Computed values

Task: estimate the r2SCAN meta-GGA result for NiRu4Cu3H2 in P3m1.
Answer: bulk modulus 216 GPa

Task: estimate the r2SCAN meta-GGA result for BiKO6PbTe in #4.
Answer: bulk modulus 76 GPa

Q: What does r2SCAN+rVV10 give for Al4Gd3N7O4Si2 in #100?
A: The bulk modulus is 115 GPa.

Task: estimate the r2SCAN meta-GGA result for Co3InN in Pm-3m.
Answer: bulk modulus 215 GPa

Task: estimate the r2SCAN+rVV10 result for iridium tin silicide (Ir2SnSi2) in #139.
Answer: bulk modulus 168 GPa

Task: estimate the r2SCAN+U result for titanium vanadium oxide (TiV9O25) in #1.
Answer: bulk modulus 29 GPa

Task: estimate the r2SCAN meta-GGA result for rubidium barium tantalum oxide (RbBa3TaO6) in #167.
Answer: bulk modulus 73 GPa

Q: What does r2SCAN+U+rVV10 give for FeHO6Si2 in #2?
A: The bulk modulus is 56 GPa.

Q: What does r2SCAN meta-GGA give for beryllium gallium aluminum oxide (BeGaAlO4) in #62?
A: The bulk modulus is 228 GPa.

Task: estimate the r2SCAN meta-GGA result for NiPtBe2 in Fm-3m.
Answer: bulk modulus 213 GPa

Q: What does r2SCAN meta-GGA give for rubidium barium hafnium nitride (RbBaHf6N9) in #5?
A: The bulk modulus is 143 GPa.

Q: What does DFT-LDA give for IrPd11Au4Sn10Sb6 in P-3m1?
A: The bulk modulus is 127 GPa.

Task: estimate the r2SCAN meta-GGA result for AlGaS2Se2Yb in #75.
Answer: bulk modulus 42 GPa

Task: estimate the r2SCAN+rVV10 result for lanthanum gallium telluride (LaGa3Te6) in #140.
Answer: bulk modulus 31 GPa

Task: estimate the r2SCAN+rVV10 result for Pt2Cu intermetallic in #62.
Answer: bulk modulus 245 GPa

Task: estimate the r2SCAN meta-GGA result for Mo2NiB4 in Immm.
Answer: bulk modulus 288 GPa